compound	symmetry	case	method	result
InAl2B	C2/m	-	HSE06	volume 17.7 Å³ per atom
ScSi$_2$TaO$_8$	#82	neutral vacant Si site (Va$_\text{Si}$) (site 1 of 2), 48-site supercell, all Δμ = 0 relative to the elemental phases	MACE-MPA-0 (machine-learned potential)	E$_{form}$ 13.13 eV
Cu2Zn3	Fdd2	(100) surface, 8.7 Å film	HSEsol	DOS within ~0.2 eV of E$_F$ 0.259 states/eV per atom
Ti$_3$GaCN	#164	substitutional Sn on the Ga site (Sn$_\text{Ga}$), substituted fraction x = 1/8	OFR2	DOS within ~0.4 eV of E$_F$ 0.408 states/eV per atom